Compound  Case  Theory  Remark  ⁷¹Ga quadrupole coupling constant (C_Q) [MHz]
InGaZnO₄ quenched into the amorphous state at 3 K ps⁻¹  Ga atom (bonded to 5 O at 1.83 to 2.15 Å), non-defective cell, melt-quench realization 1  r2SCAN with semicore states  such values missed their lab check; a learned potential made the glass  9.7